Rh(C2H4)2(ads) → Rh(C2H4)(ads) + C2H4(ads) on Rh(100) by optB88-vdW//rev-vdW-DF2 (remark: the same calculation in rev-vdW-DF2 missed its lab check) → transition-state energy relative to the adsorbed reactant 0.21 eV
reaction Ir(acac)3* → Ir(acac)2* + acac* on Ir(211) precovered with 5.5 CH3 per nm², 1.82 nm² cell, acac: acetylacetonate by r2SCAN+rVV10//rev-vdW-DF2 (remark: the same calculation in rev-vdW-DF2 missed its lab check on clean surfaces' barriers) → transition-state energy relative to the adsorbed reactant 2.49 eV, TS energy vs. gas-phase reactant 0.82 eV
SiCl2CH3* dissociation to SiClCH3* and Cl* on NiSi(010) with mixed Ni/Si termination (indexed with b < a < c) by optB88-vdW//rev-vdW-DF2 (remark: the same calculation in rev-vdW-DF2 missed its lab check) → transition-state energy relative to the adsorbed reactant 0.37 eV
reaction MoBr* → Mo* + Br* on Mo/Si-terminated tetragonal MoSi2(110) by r2SCAN+rVV10//rev-vdW-DF2 (remark: the same calculation in rev-vdW-DF2 missed its lab check; the saddle has no imaginary mode on a rigid slab) → transition-state energy relative to the adsorbed reactant 0.90 eV
CH3N* → CH2N* + H* step on Al-terminated D0₂₃-ZrAl3(110) by r2SCAN+rVV10//rev-vdW-DF2 (remark: the same calculation in rev-vdW-DF2 missed its lab check) → transition-state energy relative to the adsorbed reactant 1.12 eV
*RuCl2(CO)3 → *RuCl(CO)3 + *Cl on Ru(0001) predosed with zinc to 15.7 atoms nm⁻², 1.02 nm² of surface per periodic cell by RPBE//rev-vdW-DF2 (remark: it may split as it lands) → transition-state energy relative to the adsorbed reactant 0.30 eV
reaction MoHCp(CO)3* → MoCp(CO)3* + H* on Mo(110) precovered with 9.1 CO per nm², 1.75 nm² of surface per periodic cell by r2SCAN+rVV10//rev-vdW-DF2 (remark: the same calculation in rev-vdW-DF2 missed its lab check on clean surfaces' barriers) → transition-state energy relative to the adsorbed reactant 0.10 eV, change in transition-state energy from the clean surface, with both energies relative to the gas 1.48 eV
reaction Al(N(CH3)2)2(Me-amd)* → Al(N(CH3)2)(Me-amd)* + N(CH3)2* on Al/Cu-terminated η2-CuAl(001) (axes b < c < a), Me-amd: N,N'-dimethylacetamidinate by r2SCAN+rVV10//rev-vdW-DF2 (remark: the same calculation in rev-vdW-DF2 missed its lab check; the barrier may be too low, as DFT didn't follow the whole path) → transition-state energy relative to the adsorbed reactant 1.00 eV, TS energy vs. gas-phase reactant -2.36 eV
SiHI* → SiH* + I* on Co/Si-terminated CoSi2(110) by rev-vdW-DF2 (remark: this method missed its lab check) → transition-state energy relative to the adsorbed reactant 0.15 eV
reaction HfHCpCl2* → HfCpCl2* + H* on Hf/N-terminated HfN(100) by rev-vdW-DF2 (remark: this method missed its lab check) → transition-state energy relative to the adsorbed reactant 1.03 eV
SiCl4* → SiCl3* + Cl* on the Ni-terminated (100) surface of δ-Ni2Si (b < a < c setting) with 2.9 PF3/nm² preadsorbed, 1.05 nm² of surface per periodic cell by rev-vdW-DF2 (remark: this method missed its lab check on clean surfaces' barriers; the layer rearranges into a higher form than its reference, and a lower one may exist; the saddle is mainly another motion than the bond's breaking) → transition-state energy relative to the adsorbed reactant 0.49 eV, reverse activation energy relative to the separately adsorbed products 1.71 eV
the reaction Al(Me-amd)(C2H5)* → Al(C2H5)* + Me-amd* on Al-terminated NiAl(100), Me-amd: N,N'-dimethylacetamidinate by rev-vdW-DF2 (remark: this method missed its lab check) → transition-state energy relative to the adsorbed reactant 0.80 eV
formation of dmap* and BH2* from BH2OCH(CH2N(CH3)2)(CH3)* on the (111) surface of nickel, dmap: 1-dimethylamino-2-propoxide by optB88-vdW//rev-vdW-DF2 (remark: the same calculation in rev-vdW-DF2 missed its lab check; a lower, chelated state may have been missed) → transition-state energy relative to the adsorbed reactant 1.02 eV